Calculated properties

When B_{Ga}-Be_{Ga} in hexagonal gallium(III) nitride (net spin 1 μB at charge 0 and 0 μB at charge -1) is calculated with HSE06 + one-dimensional multiphonon theory (remark: the pair isn't bound at some charges; the carrier changes its orbital on the way; other routes probably dominate; such values missed their lab check badly, and real capture can be far faster), the direct nonradiative multiphonon electron capture cross section at T = 300 K, initial charge state 0 is 8.7e-24 cm², the direct nonradiative multiphonon electron capture cross section at T = 150 K, initial charge state 0 is 2.5e-24 cm², the direct nonradiative multiphonon electron capture cross section at T = 450 K, initial charge state 0 is 4.1e-23 cm², the electron capture coefficient C_n at 300 K by direct multiphonon capture, initial charge state 0 is 2.3e-16 cm³/s and the activation energy of the electron capture cross-section near 300 K, charge state 0 is 0.08 eV. We ran DD-r2SCAN + one-dimensional multiphonon theory with HSE06 coupling on S on O's site next to interstitial H in monoclinic HfO2 in P21/c (on the O site with 3 Hf neighbours at a mean 2.08 Å, net spin 0 μB at charge +3 and 1 μB at charge +2) (remark: it has rearranged away from the named sites; a lower electronic state was found; one charge is never the lowest (negative U); the host also self-traps holes; other routes probably dominate; the repulsion is overstated; such values missed their lab check badly, and real capture can be far faster) and found that its hole capture cross section by direct multiphonon emission at 300 K for the defect in charge state +2 is 9.4e-22 cm².